Simulation summary

Formula; Space group; Case; experiment; Functional; Result
Au4NiS3; P2, monoclinic; -; -; r2SCAN+rVV10; volume 19.6 Å^3/atom
ScCoGa; P-62m; -; -; r²SCAN; "mass density 6.11 g/cc; energy relative to the most stable decomposition products 65 meV per atom; cohesive energy (E_coh) 4.32 eV/atom; electronic density of states at the Fermi level N(E_F) 0.52 per eV per atom"
MnGa2Si3; Cmcm; -; -; r²SCAN; "mass density 5.36 g/cc; energy relative to the most stable decomposition products 353 meV per atom; cohesive energy (E_coh) 3.58 eV/atom; electronic density of states at the Fermi level N(E_F) 0.25 per eV per atom"
AlO5RhZr; P21/c, monoclinic; -; -; r²SCAN; "mass density 6.00 g/cc; energy relative to the most stable decomposition products 57 meV per atom; cohesive energy (E_coh) 6.29 eV/atom"
Ca3Zn3Sc2S9; C2/c; (11-1) surface; -; r²SCAN; γ_surf 0.46 J m⁻²
Y2VMnC3; C2/m; -; -; r²SCAN; "mass density 5.45 g/cc; cohesive energy (E_coh) 6.00 eV/atom; electronic density of states at the Fermi level N(E_F) 0.378 per eV per atom"
O6Sn2Zr; P42/mnm, tetragonal; -; -; r2SCAN+rVV10; magnetic moment per atom 0.00 μB/atom
AlOPZn; P1, triclinic; -; -; r2SCAN+rVV10; calculated electronic band gap 0.10 eV
Li11Cr3Ti4O18; C2/m; -; -; r2SCAN+U; K_0 124 GPa
CdInLiTe4Zn; I-4, tetragonal; light: lamp, lifetime: 1, gap: HSE06, bands: semilocal; -; HSE06, with r2SCAN's spin-orbit correction; calculated band-gap energy (E_g) in the PV cell 1.79 eV
Be8Cr14Ni8O40U; P2/m, monoclinic; -; -; r²SCAN; magnetic moment per atom 0.20 μB/atom
AgGaPo2; P3m1, trigonal; -; -; r2SCAN+rVV10; K_0 40 GPa
Nb5O7; Cmmm, orthorhombic; -; -; r²SCAN; "tensile strain at maximum stress 20 %; ideal strength under tension parallel to c 50.5 GPa"
Bi2O6Pt; P312, trigonal; -; -; r2SCAN+rVV10; volume 13.8 Å^3/atom
HfNi2O5; R-3m, rhombohedral; -; -; r2SCAN+U; magnetic moment per atom 0.00 μB/atom
AlCr2Ru3; P-3m1, trigonal; double counting: fixed, bands: r2scan, kelvin: 600; -; r2SCAN+DMFT at 600 K with a fixed double counting, paramagnetic; "charge gap of the paramagnetic DMFT solution 0.0 eV; maximum persistent local magnetic moment along one axis in the paramagnetic state (DMFT) 0.98 μB; max. local √⟨m_z²⟩ (DMFT) 2.22 μB"
LiSb5Zn3; P-43m, cubic; -; -; r2SCAN+D4; formation energy per atom -0.05 eV/atom
AlCr2La2N5; P-1, triclinic; -; -; r²SCAN; "mass density 5.98 g/cc; energy relative to the most stable decomposition products 134 meV per atom; cohesive energy (E_coh) 5.40 eV/atom; electronic density of states at the Fermi level N(E_F) 0.23 per eV per atom"
Bi2S6SnZr; Cmc21, orthorhombic; -; -; r2SCAN+rVV10; formation energy per atom -0.84 eV/atom
GaLaO6W; P-31c, trigonal; -; -; r²SCAN; magnetic moment per atom 0.00 μB/atom
zinc-blende OSr; F-43m, cubic; -; "OSr (cubic, Fm-3m): Young's modulus 143 GPa (293 K, polycrystal average from single-crystal data); OSr (rocksalt, Fm-3m): shear modulus 59 GPa"; r2SCAN+rVV10; "shear elastic modulus 13 GPa; Young's modulus E 36 GPa"
CuNiFeKrS4; P-1; -; -; r2SCAN+rVV10; "mass density 4.02 g/cc; energy relative to the most stable decomposition products 94 meV per atom; cohesive energy (E_coh) 3.64 eV/atom; electronic density of states at the Fermi level N(E_F) 0.26 per eV per atom"
NbO2; P21/c; (001) surface; -; r²SCAN; γ_surf 1.22 J m⁻²
C3Sc4; I4/mmm, tetragonal; -; -; r²SCAN; "shear elastic modulus 86 GPa; Young's modulus E 211 GPa"